First-principles data

r2SCAN, static, by perturbation theory run on AgGaGeS4 (I-4) finished: powder-averaged static d = 17.38 pm/V, largest static d for like polarisations = 23.74 pm/V
r2SCAN, static, by perturbation theory run on NaLiV2O6 (R3) finished: powder-averaged static d = 22.46 pm/V, largest static d for like polarisations = 28.89 pm/V
r2SCAN, static, by perturbation theory run on NaLaMgH6 (P3m1) finished: powder-averaged static d = 2.07 pm/V, largest static d for like polarisations = 2.63 pm/V
r2SCAN, static, by perturbation theory run on Cl4 Nb2 S3 (P1, No. 1) finished: powder-averaged static d = 9.25 pm/V, largest static d for like polarisations = 13.53 pm/V
r2SCAN, static, by perturbation theory run on Cl4 H3 K1 (R3m, No. 160) finished: powder-averaged static d = 0.82 pm/V, largest static d for like polarisations = 1.22 pm/V
r2SCAN, static, by perturbation theory run on C1 F1 O3 Rb1 Sr1 (P6̄m2, No. 187) finished: powder-averaged static d = 1.38 pm/V, largest static d for like polarisations = 2.00 pm/V
r2SCAN, static, by perturbation theory run on RbVO2F2 (Amm2) finished: powder-averaged static d = 8.63 pm/V, largest static d for like polarisations = 13.30 pm/V
r2SCAN, static, by perturbation theory run on zinc iodide (P4̄m2, No. 115) finished: powder-averaged static d = 6.54 pm/V, largest static d for like polarisations = 8.94 pm/V